With DFT-PBEsol, we obtain for Mg₂Hg₂Se₃Te [#156] (+1% isotropic strain within the (0001) plane) an E(ε) − E(0) of 1.347 meV/atom and an average of the two in-plane principal stresses (tension taken as positive) of 0.737 GPa. Calculations on BaAuSi₃ [#107] with DFT-PBEsol yield a density of states within about 0.2 eV of the Fermi energy of 0.242 states/eV per atom, a Drude plasma energy ħω_p averaged over directions of 4.958 eV, a ħω_p,ab of 5.804 eV, a Drude ħω_p (c-axis component) of 2.526 eV, a ρ × λ (directional average) of 18.55 10⁻¹⁶ Ω m² and a basal-plane ρλ of 13.81 10⁻¹⁶ Ω m². Calculations on BaAuSi₂Ge [#107] with DFT-r2SCAN yield an E_form of -0.40 eV atom⁻¹. Calculations on LaYO4 [P1] with DFT-PBEsol yield a bulk elastic modulus of 110 GPa. With BEEF-vdW, we obtain for MnCuFe₂Pt₂Ni₆ [#107] (remark: doubtful: it includes the strain energy of another functional's geometry) an E_form of -0.03 eV atom⁻¹. Calculations on Sr₃BAsO₃ [#194] with r2SCAN+D4 yield an electron band mass of 0.28 m₀. With rVV10, we obtain for Zr₂HfS₂Se₄ [#156] (keeping the Zr₂PtS₂Se₄ lattice) (remark: without LO-TO splitting) a maximum zone-center phonon frequency (no LO-TO splitting) of 309 cm⁻¹. With DFT-HSE06, we obtain for SrMg₂Ag₃ [#191] a density of states within about 0.2 eV of the Fermi energy of 0.338 states/eV per atom.